Simulation summary

HSE06 gives the ($\mathrm{H_{i}}$ + $\mathrm{Mg_{Al}}$) complex in α-Al$_2$O$_3$ (charge +2, spin 1, about C1 symmetry, nucleus: O with 3 Al at 1.88 to 2.00 Å, 2.72 Å from the atom with the most spin) a principal ¹⁷O hyperfine value (smallest in size) of 33.5 MHz, a principal ¹⁷O hyperfine value (middle in size) of 34.2 MHz, a principal ¹⁷O hyperfine value (largest in size) of -146 MHz and a core-polarization part of the isotropic ¹⁷O hyperfine coupling of 50.5 MHz. PBEsol + Boltzmann transport with a constant mean free path gives W5Si3 [I4/mcm] (r2SCAN structure) (remark: not checked against measurements) a transverse orbital magnetoresistance Δρ/ρ (averaged over three axes, with field times mean free path at 100 T nm) of 2.2 %, a transverse orbital magnetoresistance Δρ/ρ (averaged over three axes, with field times mean free path at 1000 T nm) of 57 %, a longitudinal orbital magnetoresistance Δρ/ρ (averaged over three axes, with field times mean free path at 100 T nm) of 0.82 % and a longitudinal orbital magnetoresistance Δρ/ρ (averaged over three axes, with field times mean free path at 1000 T nm) of 13 %. RPBE on r2SCAN geometries predicts that a recoiling Al atom in AlN [P63mc] (wurtzite structure, bonded to 4 N, 192-atom cell at 0 K, kicked about 3° off the line of one of its bonds, away from that neighbour, 67° from pointing at a bonded neighbour, 72° from the c axis, on a line that passes 1.3 Å from the Al atom 4.2 Å ahead, one trajectory after a recoil of 29.7 eV) (remark: not checked against measurements) has a potential energy over the perfect crystal's (at the trajectory's highest frame) of 22.26 eV. DD-PBE0 on HSE06 geometries predicts that $\mathrm{F_{As}}$ in zinc-blende GaAs (charge +1, spin 1/2, about Cs symmetry, nucleus: As with 4 Ga at 2.44 to 2.46 Å, 2.45 Å from the atom with the most spin, mean of 2 alike) (remark: this charge is never the stable one) has a quadrupole coupling eQVzz/h of ⁷⁵As of 19.4 MHz and a net spin on the atom (in its Voronoi cell) of 0.056 electrons.